Simulation summary

| crystal | space group | case | theory | ΔE relative to R3m [meV per atom] |
|---|---|---|---|---|
| rhombohedral AgBiTe2 | R-3m, no. 166 | started as P-3m1 | PBE0 | -92.91 |